According to r2SCAN, WHfRbCsB2O9 (space group #5) has a modulus of rigidity (G) of 19 GPa and a Young's modulus E of 47 GPa.
According to r2SCAN, ilmenite KSbO3 has a modulus of rigidity (G) of 37 GPa and a Young's modulus E of 95 GPa.
At the r2SCAN level, Mg3BiN (magnesium bismuth nitride) (space group #194) shows a modulus of rigidity (G) of 57 GPa and a Young's modulus E of 137 GPa.
At the r2SCAN+rVV10 level, LiY6Al3Se14 (lithium yttrium aluminum selenide) (space group #143) shows a modulus of rigidity (G) of 32 GPa and a Young's modulus E of 82 GPa.
At the r2SCAN+rVV10 level, RbCdCl3 (rubidium cadmium chloride) (space group #62) shows a modulus of rigidity (G) of 12 GPa and a Young's modulus E of 32 GPa.
According to r2SCAN+rVV10, PtIrHfScSb2 (space group #160) has a modulus of rigidity (G) of 70 GPa and a Young's modulus E of 181 GPa.
At the r2SCAN level, Lu2Ir5InB2 (lutetium iridium indium boride) (space group #65) shows a modulus of rigidity (G) of 79 GPa and a Young's modulus E of 210 GPa.
At the r2SCAN level, Na2Cd3SnO6 (sodium cadmium tin oxide) (space group #70) shows a modulus of rigidity (G) of 56 GPa and a Young's modulus E of 144 GPa.
At the r2SCAN level, YIrGe (yttrium iridium germanide) (space group #62) shows a modulus of rigidity (G) of 72 GPa and a Young's modulus E of 185 GPa.
At the r2SCAN level, Mo2AlGe3 (molybdenum aluminum germanide) (space group #99) shows a modulus of rigidity (G) of 130 GPa and a Young's modulus E of 313 GPa.
According to r2SCAN+rVV10, ordered Ga0.2Al0.8As (space group #156) has a modulus of rigidity (G) of 45 GPa and a Young's modulus E of 112 GPa.
According to r2SCAN, Ca3SbO (space group #221) has a modulus of rigidity (G) of 36 GPa and a Young's modulus E of 90 GPa.
At the PBEsol level, Zr3Nb2Os3 (space group P63/mcm) shows a modulus of rigidity (G) of 62 GPa and a Young's modulus E of 167 GPa.
According to r2SCAN, Al10NiMgTl2F36 (space group #156) has a modulus of rigidity (G) of 50 GPa and a Young's modulus E of 123 GPa.
According to r2SCAN, Th2CF2 (space group #164) has a modulus of rigidity (G) of 59 GPa and a Young's modulus E of 153 GPa.
According to r2SCAN, BaFeO3 (space group P63/mmc) has a modulus of rigidity (G) of 71 GPa and a Young's modulus E of 179 GPa.